We ran r2SCAN meta-GGA on orthorhombic Hf2Mo2C3N (Pmmm) and found that its ΔEf is -0.70 eV per atom.